Computed values

Crystal, Symmetry, Method, Result
BaIn, Cmmm, r2SCAN, absolute value of eQV_zz/h at the indium nucleus 187 MHz; highest NQR transition frequency for In 29.9 MHz
LiPuH2Cl8, P-1, r2SCAN+rVV10, absolute value of eQV_zz/h at the hydrogen nucleus 0.160 MHz; highest NQR transition frequency for H 0.121 MHz